DFT results

## Al5 Re3 Sm4 (11-1) [P2_1/m, #11]
r²SCAN results
surface energy σ: 1.52 J m⁻²

## Co4 Mg1 Y1 [F-43m, #216]
r²SCAN results
net spin moment: 0.93 μ_B/atom

## Mn(SeO3)(SeO4) [P-3]
r²SCAN+U+rVV10 results
calculated minimum vertical gap between the valence and conduction bands: 1.76 eV
calculated energy gap including spin-orbit interaction: 1.65 eV

## Ge1 S3 Si1 (001) [P-1, #2]
r²SCAN+rVV10 results
ionisation energy I at the semilocal level: 5.13 eV
semi-local DFT electron affinity (EA): 3.55 eV